Simulation summary

With optB88-vdW, we obtain for a substitutional In impurity at the Ge site in CaNiGe (space group P4/nmm) (1-in-8 replacement) (remark: doubtful: it includes the strain energy of another functional's geometry) a substitution energy of 0.74 eV.

With PBEsol, we obtain for Cl substituting for C in CuBC4N4 (space group P-43m) (1 in 16) a substitution energy of 2.55 eV.

With r2SCAN+rVV10, we obtain for a substitutional Mo impurity at the W site (next to 2 S and 4 Se) in W3ReSSe7 (space group P1) (1-in-6 replacement) (remark: doubtful: the cells may differ in a second way, such as a distortion that only some of them made, so their differences needn't come from the stated change) a substitution energy of -0.53 eV.

Calculations on Zn substituting for Ru in CsCl-type RuSi (space group Pm-3m) (1 in 16) with HSE06 (remark: doubtful: it includes the strain energy of another functional's geometry) yield a substitution energy of 4.17 eV.